C8H8Cu3I3N6S in P-1 was studied in r²SCAN+rVV10 shifted to the HSE06 gap, where its refractive index extrapolated to infinite wavelength equals 1.97, its high-frequency dielectric constant ε<sub>∞</sub> equals 3.90, its real refractive index (589 nm) equals 2.04, its birefringence in the long-wavelength limit equals 0.239, its Δn(589 nm) equals 0.267 and its Abbe number equals 20.

SrGe(PO4)2 in C2/c was studied in r²SCAN shifted to the HSE06 gap, where its refractive index extrapolated to infinite wavelength equals 1.65, its high-frequency dielectric constant ε<sub>∞</sub> equals 2.73, its real refractive index (589 nm) equals 1.66, its birefringence in the long-wavelength limit equals 0.031, its Δn(589 nm) equals 0.032 and its Abbe number equals 77.

Fe<sub>4</sub>Cu<sub>3</sub>HoO<sub>12</sub> in Im-3, cubic was studied in r²SCAN+U shifted to the HSE06 gap (remark: 4f levels left out), where its refractive index extrapolated to infinite wavelength equals 2.84, its high-frequency dielectric constant ε<sub>∞</sub> equals 8.07, its real refractive index (589 nm) equals 4.12, its absorption threshold for vertical transitions at α = 1 μm⁻¹ equals 2.05 eV, its calculated energy difference ΔE (absorption onset minus band gap) equals 0.00 eV and its absorption threshold for vertical transitions at α = 10 μm⁻¹ equals 2.18 eV.

Within r²SCAN+U shifted to the HSE06 gap, Ag<sub>2</sub>MgCrF<sub>7</sub> weberite is found to have a refractive index extrapolated to infinite wavelength of 1.59, a high-frequency dielectric constant ε<sub>∞</sub> of 2.52, a real refractive index (589 nm) of 1.60, a birefringence in the long-wavelength limit of 0.007, a Δn(589 nm) of 0.009 and an Abbe number of 51.

Within r²SCAN+rVV10 shifted to the HSE06 gap, K<sub>3</sub>La<sub>3</sub>CeS<sub>8</sub> in R-3m is found to have a refractive index extrapolated to infinite wavelength of 2.12, a high-frequency dielectric constant ε<sub>∞</sub> of 4.50, a real refractive index (589 nm) of 2.24, a birefringence in the long-wavelength limit of 0.175, a Δn(589 nm) of 0.235 and an absorption threshold for vertical transitions at α = 1 μm⁻¹ of 2.87 eV.

Ba<sub>4</sub>Zn<sub>3</sub>F<sub>14</sub> in P-62m was studied in r²SCAN shifted to the HSE06 gap, where its refractive index extrapolated to infinite wavelength equals 1.52, its high-frequency dielectric constant ε<sub>∞</sub> equals 2.32, its real refractive index (589 nm) equals 1.53, its birefringence in the long-wavelength limit equals 0.002, its Δn(589 nm) equals 0.002 and its Abbe number equals 93.

Within r²SCAN shifted to the HSE06 gap, Ba<sub>2</sub>AmSnO<sub>6</sub> in Fm-3m is found to have a refractive index extrapolated to infinite wavelength of 2.12, a high-frequency dielectric constant ε<sub>∞</sub> of 4.47, a real refractive index (589 nm) of 2.27, an absorption threshold for vertical transitions at α = 1 μm⁻¹ of 2.71 eV, a calculated energy difference ΔE (absorption onset minus band gap) of 0.32 eV and an absorption threshold for vertical transitions at α = 10 μm⁻¹ of 2.73 eV.

KIn(BF4)2 in P-3 was studied in r²SCAN shifted to the HSE06 gap, where its refractive index extrapolated to infinite wavelength equals 1.43, its high-frequency dielectric constant ε<sub>∞</sub> equals 2.05, its real refractive index (589 nm) equals 1.45, its birefringence in the long-wavelength limit equals 0.002, its Δn(589 nm) equals 0.002 and its Abbe number equals 37.

lanthanum oxyiodide in P4/nmm was studied in r²SCAN+rVV10 shifted to the HSE06 gap, where its refractive index extrapolated to infinite wavelength equals 2.10, its high-frequency dielectric constant ε<sub>∞</sub> equals 4.42, its real refractive index (589 nm) equals 2.16, its birefringence in the long-wavelength limit equals 0.078, its Δn(589 nm) equals 0.085 and its Abbe number equals 27.

Within r²SCAN shifted to the HSE06 gap, GaAlO<sub>3</sub> in R32 is found to have a refractive index extrapolated to infinite wavelength of 1.81, a high-frequency dielectric constant ε<sub>∞</sub> of 3.28, a real refractive index (589 nm) of 1.83, a birefringence in the long-wavelength limit of 0.026, a Δn(589 nm) of 0.027 and an Abbe number of 67.

Within r²SCAN+rVV10 shifted to the HSE06 gap, Cs<sub>3</sub>RbAg<sub>2</sub>Sb<sub>2</sub> in Pm is found to have a refractive index extrapolated to infinite wavelength of 2.59, a high-frequency dielectric constant ε<sub>∞</sub> of 6.72, a real refractive index (589 nm) of 3.27, a birefringence in the long-wavelength limit of 0.366, a Δn(589 nm) of 0.844 and an absorption threshold for vertical transitions at α = 1 μm⁻¹ of 1.92 eV.

Within r²SCAN+U+rVV10 shifted to the HSE06 gap, VTl<sub>2</sub>HCl<sub>6</sub> in P2<sub>1</sub>/c, monoclinic is found to have a refractive index extrapolated to infinite wavelength of 1.96, a high-frequency dielectric constant ε<sub>∞</sub> of 3.82, a real refractive index (589 nm) of 2.04, a birefringence in the long-wavelength limit of 0.196, a Δn(589 nm) of 0.269 and an absorption threshold for vertical transitions at α = 1 μm⁻¹ of 2.58 eV.

SrPtIrO<sub>6</sub> in P312 was studied in r²SCAN shifted to the HSE06 gap, where its refractive index extrapolated to infinite wavelength equals 2.70, its high-frequency dielectric constant ε<sub>∞</sub> equals 7.29, its real refractive index (589 nm) equals 3.73, its birefringence in the long-wavelength limit equals 0.497, its Δn(589 nm) equals 2.181 and its absorption threshold for vertical transitions at α = 1 μm⁻¹ equals 1.63 eV.

SrLaCuSe<sub>3</sub> in Cmcm was studied in r²SCAN+rVV10 shifted to the HSE06 gap, where its refractive index extrapolated to infinite wavelength equals 2.55, its high-frequency dielectric constant ε<sub>∞</sub> equals 6.48, its real refractive index (589 nm) equals 2.76, its birefringence in the long-wavelength limit equals 0.077, its Δn(589 nm) equals 0.080 and its absorption threshold for vertical transitions at α = 1 μm⁻¹ equals 2.57 eV.

KAgSrCl<sub>4</sub> in P2<sub>1</sub>/m was studied in r²SCAN+rVV10 shifted to the HSE06 gap, where its refractive index extrapolated to infinite wavelength equals 1.71, its high-frequency dielectric constant ε<sub>∞</sub> equals 2.93, its real refractive index (589 nm) equals 1.74, its birefringence in the long-wavelength limit equals 0.047, its Δn(589 nm) equals 0.050 and its Abbe number equals 41.

Within r²SCAN+rVV10 shifted to the HSE06 gap, SrAgScTe<sub>3</sub> in P2<sub>1</sub>/m is found to have a refractive index extrapolated to infinite wavelength of 2.97, a high-frequency dielectric constant ε<sub>∞</sub> of 8.82, a real refractive index (589 nm) of 3.57, a birefringence in the long-wavelength limit of 0.117, a Δn(589 nm) of 0.378 and an absorption threshold for vertical transitions at α = 1 μm⁻¹ of 1.41 eV.

Within r²SCAN+rVV10 shifted to the HSE06 gap, Cs<sub>6</sub>Au<sub>2</sub>H<sub>3</sub>Cl in C2/m is found to have a refractive index extrapolated to infinite wavelength of 2.11, a high-frequency dielectric constant ε<sub>∞</sub> of 4.47, a real refractive index (589 nm) of 2.72, a birefringence in the long-wavelength limit of 0.327, a Δn(589 nm) of 1.247 and an absorption threshold for vertical transitions at α = 1 μm⁻¹ of 2.17 eV.

Within r²SCAN shifted to the HSE06 gap, Y2CSe in P63/mmc is found to have a refractive index extrapolated to infinite wavelength of 3.30, a high-frequency dielectric constant ε<sub>∞</sub> of 10.9, a real refractive index (589 nm) of 3.25, a birefringence in the long-wavelength limit of 0.330, a Δn(589 nm) of 0.500 and an absorption threshold for vertical transitions at α = 1 μm⁻¹ of 1.01 eV.

Within r²SCAN shifted to the HSE06 gap, Li<sub>14</sub>Mn<sub>2</sub>S<sub>9</sub> in P-3 is found to have a refractive index extrapolated to infinite wavelength of 1.95, a high-frequency dielectric constant ε<sub>∞</sub> of 3.81, a real refractive index (589 nm) of 2.01, a birefringence in the long-wavelength limit of 0.006, a Δn(589 nm) of 0.007 and an Abbe number of 25.

Within r²SCAN+rVV10 shifted to the HSE06 gap, C<sub>5</sub>H<sub>10</sub>N<sub>10</sub>O<sub>2</sub> in P-1 is found to have a refractive index extrapolated to infinite wavelength of 1.71, a high-frequency dielectric constant ε<sub>∞</sub> of 2.91, a real refractive index (589 nm) of 1.74, a birefringence in the long-wavelength limit of 0.367, a Δn(589 nm) of 0.407 and an Abbe number of 28.

Within r²SCAN+U+rVV10 shifted to the HSE06 gap, Mg<sub>3</sub>VCl<sub>8</sub> in R-3m is found to have a refractive index extrapolated to infinite wavelength of 1.73, a high-frequency dielectric constant ε<sub>∞</sub> of 2.99, a real refractive index (589 nm) of 1.75, a birefringence in the long-wavelength limit of 0.033, a Δn(589 nm) of 0.035 and an Abbe number of 52.

Within r²SCAN+rVV10 shifted to the HSE06 gap, Cs<sub>3</sub>P<sub>7</sub> in P4<sub>1</sub> is found to have a refractive index extrapolated to infinite wavelength of 2.27, a high-frequency dielectric constant ε<sub>∞</sub> of 5.14, a real refractive index (589 nm) of 2.43, a birefringence in the long-wavelength limit of 0.014, a Δn(589 nm) of 0.013 and an Abbe number of 9.0.

Within r²SCAN shifted to the HSE06 gap, BaSn4(PO4)6 in R-3 is found to have a refractive index extrapolated to infinite wavelength of 1.64, a high-frequency dielectric constant ε<sub>∞</sub> of 2.68, a real refractive index (589 nm) of 1.65, a birefringence in the long-wavelength limit of 0.018, a Δn(589 nm) of 0.018 and an Abbe number of 66.

Within r²SCAN shifted to the HSE06 gap, GdCd4O(BO3)3 in Cm is found to have a refractive index extrapolated to infinite wavelength of 1.85, a high-frequency dielectric constant ε<sub>∞</sub> of 3.43, a real refractive index (589 nm) of 1.88, a birefringence in the long-wavelength limit of 0.049, a Δn(589 nm) of 0.054 and an Abbe number of 42.

Within r²SCAN shifted to the HSE06 gap, Sr<sub>2</sub>NiN<sub>2</sub> in I4/mmm is found to have a refractive index extrapolated to infinite wavelength of 2.40, a high-frequency dielectric constant ε<sub>∞</sub> of 5.76, a real refractive index (589 nm) of 2.63, a birefringence in the long-wavelength limit of 0.463, a Δn(589 nm) of 0.596 and an absorption threshold for vertical transitions at α = 1 μm⁻¹ of 2.81 eV.

Within r²SCAN shifted to the HSE06 gap, NdAuO3 in Pbcm is found to have a refractive index extrapolated to infinite wavelength of 2.24, a high-frequency dielectric constant ε<sub>∞</sub> of 5.01, a real refractive index (589 nm) of 2.32, a birefringence in the long-wavelength limit of 0.297, a Δn(589 nm) of 0.347 and an Abbe number of 20.

RbPaTiO<sub>5</sub> in C2/c was studied in r²SCAN shifted to the HSE06 gap, where its refractive index extrapolated to infinite wavelength equals 1.88, its high-frequency dielectric constant ε<sub>∞</sub> equals 3.53, its real refractive index (589 nm) equals 1.92, its birefringence in the long-wavelength limit equals 0.052, its Δn(589 nm) equals 0.056 and its Abbe number equals 33.

LiYI<sub>3</sub> in P2<sub>1</sub>/m was studied in r²SCAN+rVV10 shifted to the HSE06 gap, where its refractive index extrapolated to infinite wavelength equals 2.50, its high-frequency dielectric constant ε<sub>∞</sub> equals 6.24, its real refractive index (589 nm) equals 2.00, its birefringence in the long-wavelength limit equals 0.746, its Δn(589 nm) equals 0.359 and its absorption threshold for vertical transitions at α = 1 μm⁻¹ equals 1.04 eV.

zinc pertechnetate in P-3m1 was studied in r²SCAN+rVV10 shifted to the HSE06 gap, where its refractive index extrapolated to infinite wavelength equals 2.07, its high-frequency dielectric constant ε<sub>∞</sub> equals 4.29, its real refractive index (589 nm) equals 2.14, its birefringence in the long-wavelength limit equals 0.004, its Δn(589 nm) equals 0.002 and its Abbe number equals 20.

RbCe(SO<sub>4</sub>)<sub>2</sub>·H<sub>2</sub>O in P2<sub>1</sub>/c was studied in r²SCAN+U shifted to the HSE06 gap, where its refractive index extrapolated to infinite wavelength equals 1.56, its high-frequency dielectric constant ε<sub>∞</sub> equals 2.44, its real refractive index (589 nm) equals 1.57, its birefringence in the long-wavelength limit equals 0.030, its Δn(589 nm) equals 0.031 and its Abbe number equals 90.

Within r²SCAN shifted to the HSE06 gap, LiRuTeO<sub>6</sub> in P4<sub>2</sub>nm is found to have a refractive index extrapolated to infinite wavelength of 2.46, a high-frequency dielectric constant ε<sub>∞</sub> of 6.04, a real refractive index (589 nm) of 2.79, a birefringence in the long-wavelength limit of 0.143, a Δn(589 nm) of 0.011 and an absorption threshold for vertical transitions at α = 1 μm⁻¹ of 2.10 eV.

Within r²SCAN+rVV10 shifted to the HSE06 gap, SrYCuTeSe<sub>2</sub> in Cmcm is found to have a refractive index extrapolated to infinite wavelength of 2.62, a high-frequency dielectric constant ε<sub>∞</sub> of 6.86, a real refractive index (589 nm) of 2.87, a birefringence in the long-wavelength limit of 0.107, a Δn(589 nm) of 0.146 and an absorption threshold for vertical transitions at α = 1 μm⁻¹ of 2.48 eV.